* reduced-density amorphous InGaZnO₄ (ρ = 5.53 g cm⁻³), Ga atom (bonded to 5 O; 3.87 Å from the defect) at an O vacancy holding one H (charge -1; as H on metal; the missing O was bonded to 1 In, 1 Ga and 2 Zn; nearest metals Zn at 1.9 Å, Ga at 1.9 Å, In at 2.3 Å, Zn at 2.4 Å and Ga at 3.5 Å): r²SCAN (remark: not checked against measurements; a learned potential made the glass; it may ionize in a larger cell; metals trap two of the electrons, and in HSE06 such forms are almost never as stable as charge +1; without the cell's charged background, about 0.2 eV higher per unit of positive charge; with the core hole its sign may differ) initial-state Ga 1s binding energy relative to the average for gallium in the defect-free film -0.38 eV, Ga 1s BE shift (initial state only, same atom, defective minus pristine) 0.09 eV